According to r2SCAN, O migration by the interstitial mechanism in Nb (space group Im-3m) (at the highest saddle for diffusion in three dimensions, O next to 4 Nb) has a shortest O-Nb interatomic distance of 2.06 Å, a distance between the O atom and the closest Nb site of the perfect lattice of 1.86 Å and an O jump distance of 1.66 Å.